Calculated properties

According to DFT (r2SCAN), ScCu2Te3 (space group C2/m) has a formation energy of -0.6 eV/atom.

According to DFT (r2SCAN), InIrBa3 (space group P21/c) has a formation energy of -0.3 eV/atom.

According to r2SCAN+rVV10, half-Heusler RhScTe has a formation energy of -1.2 eV/atom.

According to HSE06+D3, BiAl2As (space group I-42d) has a formation energy of -0.2 eV/atom.

According to DFT (r2SCAN), LaP3O9 (space group C2221) has a formation energy of -2.7 eV/atom.

At the DFT (r2SCAN) level, Ag2TeS (space group Cmc21) shows a formation energy of 0.0 eV/atom.

At the r2SCAN+rVV10 level, ScTeSe (space group Cmcm) shows a formation energy of -1.4 eV/atom.

According to DFT (r2SCAN), BiKP2S6 (space group P21) has a formation energy of -0.6 eV/atom.

At the DFT (r2SCAN) level, Nb3KS6 (space group P-6m2) shows a formation energy of -1.3 eV/atom.

At the DFT (r2SCAN) level, Bi3ZrGe6O18 (space group P3) shows a formation energy of -1.8 eV/atom.

According to r2SCAN+D4, HgAs2 (space group I4122) has a formation energy of 0.0 eV/atom.

At the r2SCANh level, Nb8Ga7InO32 (space group Cm) shows a formation energy of -2.6 eV/atom.

At the DFT (r2SCAN) level, WFeB (space group Pnma) shows a formation energy of -0.3 eV/atom.

At the r2SCANh level, spinel In2ZnO4 shows a formation energy of -1.8 eV/atom.

At the DFT (r2SCAN) level, AlIr2Y2 (space group Immm) shows a formation energy of -1.0 eV/atom.

At the DFT (r2SCAN) level, In5S7 (space group C2/m) shows a formation energy of -0.7 eV/atom.